DFT results

When the (110) surface of MoP (I41md) (5.6 Å film) is calculated with PET-MAD-S 1.6 (machine-learned potential), the surface energy σ is 1.99 J/m2. When the Hf₂ZrNi (110) surface (P4/mmm) (8.9 Å thin film) is calculated with HSE06 (remark: doubtful: it includes the strain energy of another functional's geometry), the surface energy σ is 1.64 J/m2. We ran PET-OMat-S (machine-learned potential) on the TaSiP (100) surface (P4/nmm) (6.8 Å thin film) and found that its surface energy σ is 2.03 J/m2. When the Cs₂AgCuBr₆ (100) surface (I4/mmm) (7.4 Å thin film) is calculated with SOGGA (remark: doubtful: it includes the strain energy of another functional's geometry), the surface energy σ is 0.14 J/m2. When the LaRhBN (001) surface (P4/nmm) (7.5 Å thin film) is calculated with PET-OMAD-S (machine-learned potential), the surface energy σ is 0.63 J/m2. We ran r2SCAN on the (010) surface of Sc5MoN6 (C2/m) (9.3 Å film) and found that its surface energy σ is 2.69 J/m2. We ran LDA on the (110) surface of SnSi3C2Ge2 (Fmm2) (9.8 Å film) (remark: doubtful: it includes the strain energy of another functional's geometry) and found that its surface energy σ is 1.05 J/m2. We ran r2SCAN+D3(BJ)-ATM on the (100) surface of Nb2WTiO8 (Cmmm) (10.2 Å film) (remark: doubtful: it includes the strain energy of another functional's geometry) and found that its surface energy σ is 1.18 J/m2.